Calculated properties

Co2NiSn2 (P-6m2)
functional: LDA
remark: not the ground state; doubtful: it includes the strain energy of another functional's geometry
formation energy: -0.06 eV per atom